r2SCAN+rVV10 run on orthorhombic BaHoAgSe₃ [Cmcm, no. 63] finished: shear modulus of elasticity = 28 GPa, Young's modulus = 71 GPa
r2SCAN run on cubic Ti₃GaC₄ [Pm3̄m, no. 221] finished: shear modulus of elasticity = 150 GPa, Young's modulus = 372 GPa
r2SCAN run on La4TaN5 [I4] finished: shear modulus of elasticity = 69 GPa, Young's modulus = 174 GPa
r2SCAN run on orthorhombic Ba₂IrO₃ [Immm, no. 71] finished: shear modulus of elasticity = 52 GPa, Young's modulus = 134 GPa